Computed values

* gas-phase dissociation AlMe3(NCMe)⁺ → AlMe2(NCMe) + CH3⁺, NCMe: acetonitrile: ωB97M-V//ωB97X-D3(BJ) (remark: not checked against measurements) dissociation energy D_0 5.27 eV
* gas-phase dissociation Mo(NtBu)2Br⁺ → Mo(NtBu)Br + NtBu⁺ (rearranged): ωB97M-V//ωB97X-D3(BJ) (remark: not checked against measurements) dissociation energy D_0 2.98 eV
* bond cleavage in isolated Ru(CO)$_{2}$(PF$_{3}$)⁻ giving Ru(CO)$_{2}$ + PF$_{3}$⁻: ωB97M-V//ωB97X-D3(BJ) (remark: not checked against measurements) dissociation energy D_0 3.80 eV
* the gas-phase dissociation SiF(NMe2)2⁻ → Si(NMe2)2 + F⁻: ωB97M-V//ωB97X-D3(BJ) (remark: not checked against measurements) dissociation energy D_0 2.63 eV
* reaction NbO(NH$_{2}$)⁺(g) → NbO(g) + NH$_{2}$⁺(g): ωB97M-V//ωB97X-D3(BJ) (remark: not checked against measurements) dissociation energy D_0 7.94 eV
* the gas-phase dissociation PH2F⁻ → PHF + H⁻: ωB97M-V//ωB97X-D3(BJ) (remark: not checked against measurements; the ion is at best metastable) dissociation energy D_0 2.10 eV
* gas-phase unimolecular decomposition of the SiH$_{2}$(PH$_{3}$) cation to the SiH$_{2}$ cation and neutral PH$_{3}$: ωB97M-V//ωB97X-D3(BJ) (remark: not checked against measurements) dissociation energy D_0 2.49 eV
* gas-phase dissociation CoCp(CO)(N2)⁺ → CoCp(CO)⁺ + N2: ωB97M-V//ωB97X-D3(BJ) (remark: not checked against measurements; the double hybrid and the other functionals disagree; a ground state's spin is unsure) dissociation energy D_0 0.77 eV
* unimolecular decomposition of the free Zr(O)H cation to H + ZrO⁺: ωB97M-V//ωB97X-D3(BJ) (remark: not checked against measurements) dissociation energy D_0 2.51 eV
* breakup of the loosely bound anionic complex CHFClBr⁻ into free H⁻ and neutral CFClBr in vacuum: ωB97M-V//ωB97X-D3(BJ) (remark: not checked against measurements) dissociation energy D_0 4.39 eV
* reaction Si(NCO)$_{3}$⁺(g) → Si(NCO)$_{2}$(g) + NCO⁺(g): ωB97M-V//ωB97X-D3(BJ) (remark: not checked against measurements) dissociation energy D_0 7.67 eV
* the gas-phase dissociation CH3CHFCH3⁺ → CH3CHFCH2 + H⁺, parent molecule: 2-fluoropropane: ωB97M-V//ωB97X-D3(BJ) (remark: not checked against measurements) dissociation energy D_0 7.05 eV
* the gas-phase dissociation CHClBrI⁺ (rearranged) → CHClI⁺ + Br: ωB97M-V//ωB97X-D3(BJ) (remark: not checked against measurements) dissociation energy D_0 0.88 eV
* gas-phase dissociation GaH2(NHtBu)⁻ → GaH2 + NHtBu⁻: ωB97M-V//ωB97X-D3(BJ) (remark: not checked against measurements; the ion is at best metastable) dissociation energy D_0 2.87 eV
* gas-phase dissociation ZnCl(NMe2)⁻ → Zn(NMe2)⁻ + Cl: ωB97M-V//ωB97X-D3(BJ) (remark: not checked against measurements) dissociation energy D_0 3.77 eV
* gas-phase dissociation Ni(CO)2(CNMe)⁺ → Ni(CO)2⁺ + CNMe, CNMe: methyl isocyanide: ωB97M-V//ωB97X-D3(BJ) (remark: not checked against measurements; far from the other functionals; the double hybrid and the other functionals disagree) dissociation energy D_0 2.13 eV
* gas-phase dissociation CHF2OCH3⁻ (in loosely held pieces) → CHF2O + CH3⁻, parent molecule: difluoromethyl methyl ether: ωB97M-V//ωB97X-D3(BJ) (remark: not checked against measurements; the ion is at best metastable) dissociation energy D_0 3.78 eV
* neutral loss of I from rearranged gaseous BClI$_{2}$⁺ yielding the fragment ion BClI⁺: ωB97M-V//ωB97X-D3(BJ) (remark: not checked against measurements) dissociation energy D_0 0.92 eV
* gas-phase dissociation SiCl3(acac)⁻ → SiCl2(acac)⁻ (rearranged) + Cl, acac: acetylacetonato: ωB97M-V//ωB97X-D3(BJ) (remark: not checked against measurements) dissociation energy D_0 3.35 eV
* the gas-phase dissociation Zr(MeCp)(OMe)⁻ → Zr(MeCp)⁻ + OCH3: ωB97M-V//ωB97X-D3(BJ) (remark: not checked against measurements; a ground state's spin is unsure; spin-contaminated) dissociation energy D_0 4.95 eV
* gas-phase dissociation BCl3(AsH3)⁺ (in loosely held pieces) → BCl3 + AsH3⁺: ωB97M-V//ωB97X-D3(BJ) (remark: not checked against measurements; DFT may falsely share the charge between the ion's pieces) dissociation energy D_0 0.53 eV
* gas-phase dissociation InHMeCl⁻ → InHCl⁻ + CH3: ωB97M-V//ωB97X-D3(BJ) (remark: not checked against measurements) dissociation energy D_0 1.46 eV
* loss of Cl⁺ from gas-phase MoCl$_{2}$(CO)$_{3}$⁺ leaving neutral MoCl(CO)$_{3}$: ωB97M-V//ωB97X-D3(BJ) (remark: not checked against measurements) dissociation energy D_0 8.04 eV
* gas-phase dissociation CoH2F⁺ (rearranged) → CoH2⁺ (rearranged) + F: ωB97M-V//ωB97X-D3(BJ) (remark: not checked against measurements; unsure, as CCSD(T) disagrees) dissociation energy D_0 3.47 eV